Calculated properties

When Ca3Ba3Se5S [Cm, #8] is calculated with DFT-r2SCAN, the E_f is -2.3 eV/atom.